DFT results

a single Cl adatom on Rh(110) by DFT-PBEsol → distance to the nearest Rh atom (at the easiest hop's saddle) 2.41 Å, height above the clean surface's outermost atom (at the easiest hop's saddle) 1.34 Å, Bader charge (at the easiest hop's saddle) -0.42 e, magnitude of its Hirshfeld spin moment (at the easiest hop's saddle) 0.00 μB